* MoReS4 [P-3m1, No. 164], under 1 GPa pressure: LDA density of states within about 0.4 eV of the Fermi level 0.556 states/eV per atom
* MnFe [Cmme, No. 67]: GGA-PBEsol magnetic moment 1.42 μB/atom
* A15 V3Pd [Pm-3n]: BEEF-vdW computed band gap 0.00 eV [experiment: band gap 0 eV (A15, a metal, no gap)]
* NbSnS4 [P2/m, No. 10]: r²SCAN+D3(BJ) density of states within about 0.2 eV of the Fermi level 0.453 states/eV per atom